{"formula": "Os", "sg": "#194", "case": "interstitial nitrogen atom (N(i)), under 1 bar each of NH3 and H2, if no compound forms", "xc": "r2SCAN+rVV10 on rescaled r2SCAN geometries", "remark": "the same calculation in r2SCAN missed its lab check on heats of solution", "log10 of the nitrogen solubility (atoms per host atom) at 100 °C": -51.6, "log10 of the nitrogen solubility (atoms per host atom) at 400 °C": -28.1, "log10 of the nitrogen solubility (atoms per host atom) at 800 °C": -17.0}
{"formula": "a-In–Ga–Zn–O with cation ratio In:Ga:Zn = 1:3:6", "case": "O atom (bonded to 2 Ga and 2 Zn; to 1 Ga and 2 Zn without the defect; 3.80 Å from the defect) at an O vacancy with one H 3.6 Å away (charge -1; as H on metal; the missing O was bonded to 4 Zn; the metals nearest to the vacant site are Zn at 1.6 Å, In at 1.6 Å, Zn at 1.9 Å, Zn at 3.3 Å and Zn at 3.5 Å)", "xc": "r2SCAN", "remark": "not checked against measurements; a learned potential made the glass; metals trap two of the electrons, and in HSE06 such forms are almost never as stable as charge +1; without the cell's charged background, about 0.2 eV higher per unit of positive charge; with the core hole its sign may differ", "initial-state chemical shift of the O 1s binding energy from its mean in the defect-free film [eV]": -0.29, "ΔE_B(O 1s, initial state) with respect to the same site in the defect-free cell [eV]": -0.20}
{"formula": "amorphous Ga-Zn oxide (Ga:Zn = 2:1)", "case": "Ga atom (bonded to 4 O; 3.74 Å from the defect) at an O vacancy holding one H (charge +1; as H on metal; the missing O was bonded to 2 Ga and 1 Zn; nearest metals Ga at 1.6 Å, Zn at 1.9 Å, Ga at 2.1 Å, Zn at 3.4 Å and Zn at 3.7 Å)", "xc": "LAK on r2SCAN geometries", "remark": "such values missed their lab check; a learned potential made the glass", "quadrupole interaction constant C_Q of the ⁷¹Ga nucleus [MHz]": 13.0}
{"formula": "Ar at the symmetric Σ7 [-111] tilt grain boundary on the (321) plane in bcc Mo", "case": "one solute atom per 0.93 nm²", "xc": "r2SCAN", "remark": "only its sign was checked against measurements", "Rice-Wang change in cleavage work per impurity atom (negative when embrittling), impurity at its minimum-energy site on either cleaved surface [eV]": -6.39, "change in work of separation per unit area (solute at its most stable site on either fracture surface) [J/m²]": -1.10}